First-principles data

Calculations on HfTi<sub>3</sub>Ru<sub>4</sub> (R-3m) with r2SCAN yield an E<sub>f</sub> of -0.82 eV/atom. Calculations on MgCd<sub>3</sub>O<sub>4</sub> (Pm-3m) with HSE06 yield an E<sub>f</sub> of -1.38 eV/atom. With r2SCAN+rVV10, we obtain for CaPtCu (Imma) an E<sub>f</sub> of -0.68 eV/atom. Calculations on LiMnW<sub>2</sub>O<sub>8</sub> (C2/c) with r2SCAN+U yield an E<sub>f</sub> of -2.22 eV/atom. With r2SCAN+rVV10, we obtain for NbO(AsO4) (P4/n) an E<sub>f</sub> of -2.16 eV/atom. With r2SCAN, we obtain for La<sub>2</sub>In (P-6m2) an E<sub>f</sub> of -0.49 eV/atom. With r2SCAN, we obtain for Ir3Zn8 (C2/m) an E<sub>f</sub> of -0.23 eV/atom. Calculations on BaPd<sub>3</sub>Ag<sub>2</sub> (P6/mmm) with r2SCAN yield an E<sub>f</sub> of -0.37 eV/atom.